First-principles data

O migration at Pt(111) (toward the bulk), 2.1 × 10¹⁴ O atoms/cm², from the preferred adsorption site to the preferred site up to 2.15 Å below the surface / BEEF-vdW on rescaled rev-vdW-DF2 geometries / overall activation energy (no ZPE): 3.12 eV